Compound; Space group; Method; Remark; Calculated band gap [eV]
RuAlCo; Pmm2, no. 25; LDA; not the ground state; 0.0